Simulation summary

Task: estimate the r2SCAN result for a single S atom inserted into amorphous TaN (in one cell, at the highest saddle of the easiest endless path, with nearby atoms N 1.65, Ta 2.42, Ta 2.59, Ta 2.60, Ta 2.67, Ta 2.86, Ta 3.05, Ta 3.07 Å away) (remark: a learned potential made the glass; no mode is imaginary here, as the unstable one also moves the host).
Answer: vibrational frequency ν$_{min}$ of S (lowest of 3 modes, fixed host) 174 cm^-1, frequency of the second-lowest of the three sulfur vibrational modes with the host held fixed 345 cm^-1 and sulfur vibrational wavenumber in the fixed host (highest of three modes) 483 cm^-1